formula & space group & functional & result \\
\hline
FrNbF6 & P42/mcm & DFT (r2SCAN) & mean net atomic charge of Fr from Bader analysis 0.98 e; mean net atomic charge of Nb from Bader analysis 3.17 e; mean net atomic charge of F from Bader analysis -0.69 e \\
Ca2Cu3AgSb4 & P-4m2 & DFT (r2SCAN) & mean net atomic charge of Ca from Bader analysis 1.46 e; mean net atomic charge of Cu from Bader analysis -0.14 e; mean net atomic charge of Ag from Bader analysis -0.24 e; mean net atomic charge of Sb from Bader analysis -0.57 e \\
Au4In3Sn3 & Cm & DFT (r2SCAN) & mean net atomic charge of Au from Bader analysis -0.90 e; mean net atomic charge of In from Bader analysis 0.63 e; mean net atomic charge of Sn from Bader analysis 0.57 e \\
CsTcHCl6 & Cm & r2SCAN+rVV10 & mean net atomic charge of Cs from Bader analysis 0.89 e; mean net atomic charge of Tc from Bader analysis 1.71 e; mean net atomic charge of H from Bader analysis 0.42 e; mean net atomic charge of Cl from Bader analysis -0.50 e \\